{"compound": "Co9Si", "space_group": "R-3m, No. 166", "method": "r2SCAN", "incompressibility [GPa]": 208}
{"compound": "LaYGa2O6", "space_group": "C2/c, No. 15", "method": "r2SCAN", "net spin moment [Bohr magnetons per atom]": 0.00}
{"compound": "Cr4NiGa3", "space_group": "P-4m2, No. 115", "method": "r2SCAN", "incompressibility [GPa]": 105}
{"compound": "Hf2Sn4Ta2O13", "space_group": "P1", "method": "r2SCAN", "net spin moment [Bohr magnetons per atom]": 0.00}